Computed values

Calculations on aqueous [VCl2(OH)(H2O)3]⁺ (octahedral, doublet) with ωB97M-V/SMD//B3LYP-D4 with no outer waters yield an intrinsic atomic orbital partial charge on vanadium of 1.40 e, a mean IAO partial charge on the Cl ligands of -0.49 e, a mean IAO partial charge on the H₂O ligands of 0.22 e, a hydroxide ligand IAO charge of -0.07 e, an intrinsic atomic orbital (IAO) charge of the most positive hydrogen of 0.464 e and an unpaired spin population on the V atom of 1.06.
Calculations on gaseous Rh(OH)⁻ (doublet, anion of: hydroxorhodium) with ωB97X-D3(BJ) (remark: a ground state's spin is unsure) yield a Hirshfeld charge on Rh of -0.53 e, a Hirshfeld partial charge of the OH fragment of -0.47 e, a Rh Hirshfeld spin population of 0.98 and a Hirshfeld spin on the coordinated OH group of 0.02.
With rev-vdW-DF2//r2SCAN+rVV10, we obtain for MgCp2 adsorbed on fluorinated monoclinic HfO2(-111), with 18.3 F per nm² (coverage 0.76 per nm², intact) (remark: not checked against measurements; partly dissociated, with a bond stretched by over 18%; the surface is metastable, as it has a lower form; a bond of the surface opens) an adsorption energy (negative if bound) of -1.01 eV.
Calculations on H₂ coadsorbed with EtCp on Rh(111) (EtCp preadsorbed at 2.5 nm⁻²) (slab area 1.57 × 10⁻¹⁴ cm² per cell) with RPBE//rev-vdW-DF2 (remark: the same calculation in rev-vdW-DF2 missed its lab check on clean surfaces; an adsorbed state may be short-lived; it may split as it lands; the clean surface's cell may differ in width; it binds differently on the clean surface) yield a shift in adsorption energy vs. the clean surface (positive if weaker) of 0.33 eV.
With harmonic transition-state theory on r2SCAN+rVV10//rev-vdW-DF2, we obtain for cyclo[C(CHCH₃)CCHCHCH]_ads → cyclo[C(CHCH₂)CCHCHCH]_ads + H_ads at the ruthenium (101̄5) surface (remark: the same calculation in rev-vdW-DF2 missed its lab check on barriers) a log10(kf/s⁻¹) at 200 °C of 9.5, a log10(kf/s⁻¹) at 300 °C of 10.1, a log10(kf/s⁻¹) at 400 °C of 10.4 and a common logarithm of the rate constant of the back reaction in s⁻¹ per site, at 300 °C and unit coverages of 2.8.
Calculations on Al(CH₃)₃Cl* + MoOCl₂* → Al(CH₃)₂Cl* + MoO(CH₃)Cl₂* on Mo(110) with harmonic transition-state theory on rev-vdW-DF2 (remark: this method missed its lab check on barriers; a bond is so stretched that an adsorbate may be little more than its pieces; close to its periodic image, so may depend on the cell's size; a lower path, on which other bonds change too, may exist; only an estimate, as no saddle converged) yield a common logarithm of the rate constant of the back reaction in s⁻¹ per site, at 300 °C and unit coverages of 3.3.
Calculations on a Ga atom (bonded to 4 O; 2.91 Å from the defect) at interstitial H (charge -1; as a hydroxyl; nearest metals In at 2.5 Å, Ga at 2.6 Å, Ga at 2.7 Å, In at 2.8 Å and Ga at 2.9 Å) in amorphous InGaZnO₄ with r2SCAN (remark: not checked against measurements; a learned potential made the glass; metals trap two of the electrons, and in HSE06 such forms are almost never as stable as charge +1; without the cell's charged background, about 0.2 eV higher per unit of positive charge; with the core hole its sign may differ) yield a Ga 1s XPS binding energy shift (initial-state approximation) referenced to the mean of all Ga sites in the defect-free film of -0.18 eV and an initial-state Ga 1s core-level shift (CLS) from the same atom's binding energy in the pristine structure of -0.25 eV.
With r2SCAN with spin–orbit coupling + Boltzmann transport with a constant mean free path, we obtain for MgNi2Sn (Fm-3m) (r2SCAN structure) (remark: the same calculation in r2SCAN missed its lab check) a Hall carrier concentration nH at 295 K (from the magnitude of the mean RH) of 9.90 ×10²² cm⁻³ and a Hall mobility per nanometre of carrier mean free path (T = 295 K) of 0.766 cm²/Vs.
Calculations on gaseous Ti(OiPr) (name: isopropoxotitanium) with ωB97M-V//ωB97X-D3(BJ) (remark: a ground state's spin is unsure) yield a cation energy change on optimisation from the neutral molecule's geometry of -0.24 eV and a ΔE_relax (anion, neutral geometry → anion geometry) of -0.05 eV.
Calculations on an O atom (bonded to 1 In and 2 Zn; 3.73 Å from the defect) at an O vacancy holding one H (charge -1; as H on metal; the missing O was bonded to 1 In, 1 Ga and 1 Zn; nearest metals Ga at 1.8 Å, Zn at 2.0 Å, In at 2.5 Å, Zn at 3.0 Å and Zn at 3.3 Å) in amorphous phase of In-Ga-Zn-O with 2:1:2 cation stoichiometry with LAK on r2SCAN geometries (remark: such values missed their lab check; a learned potential made the glass; it may ionize in a larger cell; metals trap two of the electrons, and in HSE06 such forms are almost never as stable as charge +1; includes a lasting rearrangement of the glass) yield a ¹⁷O quadrupole coupling constant (C_Q) of 3.96 MHz.
With transition-state theory on optB88-vdW//r2SCAN+rVV10, we obtain for the reaction HfCpCl3 → Hf(C5H5)Cl2* + Cl* (HfCpCl3 = trichloro(cyclopentadienyl)hafnium) on amorphous TiO₂ with 4.1 OH/nm² (surface cell area 1.46 nm², p = 10 Pa) (remark: r2SCAN+rVV10 missed its lab check on sticking probabilities; one patch of a glass that a learned potential made; the product can fall back, so it assumes a further step that takes 1 s; the product is barely a minimum; the saddle may be that of another motion) a log10(r_net / s⁻¹) per site at 150 °C, competing reactions neglected of -3.3, a log10(r_net / s⁻¹) per site at 250 °C, competing reactions neglected of -2.9, a log10(r_net / s⁻¹) per site at 350 °C, competing reactions neglected of -4.5 and a log10(r_net / s⁻¹) per site at 450 °C, competing reactions neglected of -5.9.
With LDA, we obtain for wurtzite AlN with Ca on 16.7% of the cation sites and Ge on 16.7% of the cation sites (stress-free, one quasi-random Al32Ca8Ge8N48 cell, single domain) (remark: not checked against measurements) a second-order elastic constant C11 of 298 GPa, a second-order elastic constant C12 of 129 GPa, a second-order elastic constant C13 of 106 GPa, a second-order elastic constant C33 of 286 GPa and a second-order elastic constant C44 of 84 GPa.